PBEsol run on perovskite polymorph of SrTiO3, (001) film at +3% biaxial strain, space group Ima2, pseudocubic axes a ≤ b, single domain at 0 K and fixed strain (remark: the same calculation in r2SCAN+rVV10 missed its lab check; the cell is polar, so this may be a frozen ferroelectric's response; omits the quantum motion that keeps real SrTiO3 non-polar) finished: average static dielectric constant = 54.3, static dielectric constant perpendicular to the film = 69.5, static relative permittivity along the a axis = 46.7, zero-frequency dielectric constant for E ∥ b = 46.7, c-axis static dielectric constant = 69.5
PBEsol run on tetragonal polymorph of ZrO2 (P42/nmc), pinned to the (101) surface mesh of the polar phase at -2% biaxial strain, own lowest-energy film orientation (remark: the same calculation in r2SCAN+rVV10 missed its lab check) finished: mean static dielectric constant at fixed strain = 40.7, static permittivity normal to the film at fixed strain, with its fourfold axis at about 45° to the film's normal = 40.6, smallest principal static relative permittivity, strain-clamped = 19.3, intermediate principal clamped static permittivity ε^S = 46.4, ε_max^S (static, largest principal value) = 56.6
LDA run on polar Pca2₁ Hf0.5Zr0.5O2 containing Pb on 3.12% of cation sites together with compensating O-site vacancies on 1.56% of O sites, relaxed lattice parameters and positions (zero stress), one Zr16Hf15PbO63 SQS, no configurational averaging finished: mean static dielectric constant at fixed strain = 23.4, static dielectric tensor component ε11 at fixed strain, with 1 along the long axis a = 20.8, strain-clamped static dielectric constant εbb = 24.8, static dielectric constant along the polar c axis at fixed strain = 24.5
PBEsol run on monoclinic (P21/c) Hf0.5Zr0.5O2 with Sc on 12.5% of the cation sites and Nb on 12.5% of the cation sites, stress-free, one quasi-random Hf12Zr12Sc4Nb4O64 cell finished: mean static dielectric constant at fixed strain = 21.0, smallest principal static relative permittivity, strain-clamped = 16.9, intermediate principal clamped static permittivity ε^S = 21.9, ε_max^S (static, largest principal value) = 24.1
PBEsol run on rock-salt MgO with 4 Be for Mg in 16 formula units, one quasi-random cell, (001) film at 0% biaxial strain, space group P1, pseudocubic axes a ≤ b, single domain at 0 K and fixed strain (remark: the same calculation in r2SCAN+rVV10 missed its lab check; r2SCAN+rVV10 misses the rise in permittivity seen in real (Be,Mg)O films) finished: average static dielectric constant = 10.2, static dielectric constant perpendicular to the film = 10.6, static relative permittivity along the a axis = 9.80, zero-frequency dielectric constant for E ∥ b = 10.3, c-axis static dielectric constant = 10.6
r²SCAN+rVV10 with PBEsol's Born charges and ε∞ run on perovskite CaZrO3, (111) film at -2% biaxial strain, space group P21/c, pseudocubic axes a ≤ b ≤ c, single domain at 0 K and fixed strain (remark: not checked against measurements) finished: average static dielectric constant = 32.1, static dielectric constant perpendicular to the film = 36.3, static relative permittivity along the a axis = 40.8, zero-frequency dielectric constant for E ∥ b = 27.7, c-axis static dielectric constant = 27.7
LDA run on tetragonal (P42/nmc) Hf0.5Zr0.5O2 with La on 12.5% of the cation sites and W on 6.25% of the cation sites, stress-free, one quasi-random Hf13Zr13La4W2O64 cell (remark: the same calculation in r2SCAN+rVV10 missed its lab check; the tetragonal cell is distorted, and is tetragonal only on average) finished: mean static dielectric constant at fixed strain = 38.3, smallest principal static relative permittivity, strain-clamped = 22.8, intermediate principal clamped static permittivity ε^S = 34.8, ε_max^S (static, largest principal value) = 57.2
r²SCAN+rVV10 with PBEsol's Born charges and ε∞ run on Al-substituted rutile TiO2 (8-f.u. supercell, 2 Al_Ti, 1 oxygen vacancy), lowest-energy ordering found, (001) film commensurate with its RuO2 substrate, monoclinic Cm, ideal rutile axes chosen so that a ≤ b, single domain, mechanically clamped response at 0 K (remark: this method missed its lab check; undoped rutile TiO2 comes out much too soft) finished: average static dielectric constant = 42.3, static dielectric constant perpendicular to the film = 63.6, static relative permittivity along the a axis = 31.6, zero-frequency dielectric constant for E ∥ b = 31.6, c-axis static dielectric constant = 63.7
PBEsol run on monoclinic (P21/c) ZrO2 with La on 6.25% of the cation sites and compensating vacancies on 1.56% of the O sites, clamped to the polar phase's (001) plane at 0% biaxial strain, in its own lowest orientation, one quasi-random Zr30La2O63 cell (remark: not checked against measurements) finished: mean static dielectric constant at fixed strain = 21.4, out-of-plane static permittivity at fixed strain, long axis along the film normal and twofold axis in plane = 17.9, mean electronic dielectric constant = 5.30, smallest principal static relative permittivity, strain-clamped = 17.7, intermediate principal clamped static permittivity ε^S = 22.9, ε_max^S (static, largest principal value) = 23.7
r²SCAN+rVV10 run on polar orthorhombic (Pca21) ZrO2 with Si on 6.25% of the cation sites, (111) film, -1% biaxial strain, one Zr30Si2O64 SQS (remark: not checked against measurements) finished: mean static dielectric constant at fixed strain = 27.2, film k value (static, out-of-plane, fixed strain) = 28.2, mean electronic dielectric constant = 4.92, static dielectric tensor component ε11 at fixed strain, with 1 along the long axis a = 19.3, strain-clamped static dielectric constant εbb = 28.6, static dielectric constant along the polar c axis at fixed strain = 33.8
r²SCAN+rVV10 with PBEsol's Born charges and ε∞ run on TiO2 (rutile), epitaxial (111) film retaining 50% of the pseudomorphic strain on MoO2, space group C2/c, indexed on the ideal rutile cell with a ≤ b, monodomain, fixed strain, T = 0 K (remark: this method missed its lab check; undoped rutile TiO2 comes out much too soft) finished: average static dielectric constant = 160, static dielectric constant perpendicular to the film = 177, static relative permittivity along the a axis = 116, zero-frequency dielectric constant for E ∥ b = 116, c-axis static dielectric constant = 248
LDA run on periodic (001) heterostructure of rutile-structured TiO2 and SiO2, layers alternately 5 and 1 cation planes thick, stress-free, space group C2/m, a ≤ b in the ideal rutile setting, mechanically clamped single-domain response at 0 K (remark: the same calculation in r2SCAN+rVV10 missed its lab check; undoped rutile TiO2 comes out much too soft) finished: average static dielectric constant = 91.8, zero-frequency relative permittivity along the layer normal = 115, static relative permittivity along the a axis = 80.3, zero-frequency dielectric constant for E ∥ b = 80.3, c-axis static dielectric constant = 115